First-principles data

crystal & symmetry & functional & result \\
\hline
4H-barium manganese trioxide & - & r2SCAN+U & elastic constant (C11) 243 GPa; elastic constant (C12) 80.3 GPa; elastic constant (C13) 59.4 GPa; elastic constant (C33) 309 GPa; elastic constant (C44) 70.7 GPa \\
CoF2 & Pa-3 & r2SCAN+U & elastic constant (C11) 196 GPa; elastic constant (C12) 94.3 GPa; elastic constant (C44) 50.8 GPa \\
Pd₉Cu₂Au & P4/mmm & DFT (r2SCAN) & elastic constant (C11) 214 GPa; elastic constant (C12) 156 GPa; elastic constant (C13) 159 GPa; elastic constant (C33) 213 GPa; elastic constant (C44) 74.0 GPa; elastic constant (C66) 72.3 GPa \\
Ag₂SnGeSe₄ & Pmn2₁ & r2SCAN+rVV10 & elastic constant (C44) 4.2 GPa; elastic constant (C55) 12.4 GPa; elastic constant (C66) 7.7 GPa \\
Ca₂LaBi₅ & I4/mmm & r2SCAN+rVV10 & elastic constant (C11) 65.1 GPa; elastic constant (C12) 49.0 GPa; elastic constant (C13) 37.2 GPa; elastic constant (C33) 81.9 GPa; elastic constant (C44) 15.0 GPa; elastic constant (C66) 21.9 GPa \\
K₃Gd(BH₄)₆ & P2₁/c & DFT (r2SCAN) & elastic constant (C11) 19.0 GPa; elastic constant (C12) 11.0 GPa; elastic constant (C13) 10.3 GPa; elastic constant (C22) 26.5 GPa; elastic constant (C23) 7.6 GPa; elastic constant (C33) 20.9 GPa \\
HfTi2Mo & Immm & DFT (r2SCAN) & elastic constant (C11) 236 GPa; elastic constant (C12) 96.4 GPa; elastic constant (C13) 82.5 GPa; elastic constant (C22) 212 GPa; elastic constant (C23) 89.7 GPa; elastic constant (C33) 201 GPa \\
Rh₂ZnAl & P4/mmm & DFT (r2SCAN) & elastic constant (C11) 331 GPa; elastic constant (C12) 145 GPa; elastic constant (C13) 148 GPa; elastic constant (C33) 315 GPa; elastic constant (C44) 119 GPa; elastic constant (C66) 116 GPa \\
strontium (Sr) & Im3̄m & DFT (r2SCAN) & elastic constant (C11) 13.2 GPa; elastic constant (C12) 11.4 GPa; elastic constant (C44) 11.2 GPa \\
Sr₂Cu₃Al₆ & P6̄2m & DFT (r2SCAN) & elastic constant (C11) 114 GPa; elastic constant (C12) 48.9 GPa; elastic constant (C13) 39.4 GPa; elastic constant (C33) 110 GPa; elastic constant (C44) 44.6 GPa \\
3R-tantalum(IV) selenide & - & r2SCAN+rVV10 & elastic constant (C11) 171 GPa; elastic constant (C12) 52.2 GPa; elastic constant (C13) 8.2 GPa; elastic constant (C33) 46.2 GPa; elastic constant (C44) 12.3 GPa; elastic constant (C14) 3.0 GPa \\
Ba2Mg5Ag4 & Fmmm & DFT (r2SCAN) & elastic constant (C44) 22.9 GPa; elastic constant (C55) 17.5 GPa; elastic constant (C66) 15.8 GPa \\
MgCd(NO2)4·2H2O & C2/c & DFT (r2SCAN) & elastic constant (C46) 0.7 GPa \\
Ba₄Bi₂O₉ & P1̄ & DFT (r2SCAN) & elastic constant (C44) 15.7 GPa; elastic constant (C55) 37.5 GPa; elastic constant (C66) 37.2 GPa; elastic constant (C14) -5.4 GPa; elastic constant (C15) 4.3 GPa; elastic constant (C16) 12.4 GPa \\
Ba₂GdMoO₆ & C2/m & r2SCAN+U & elastic constant (C44) 51.2 GPa; elastic constant (C55) 55.5 GPa; elastic constant (C66) 42.8 GPa; elastic constant (C15) -7.0 GPa; elastic constant (C25) 1.8 GPa; elastic constant (C35) 6.4 GPa \\
In₂SnO₅ & Cmcm & DFT (r2SCAN) & elastic constant (C44) 61.4 GPa; elastic constant (C55) 72.1 GPa; elastic constant (C66) 23.9 GPa \\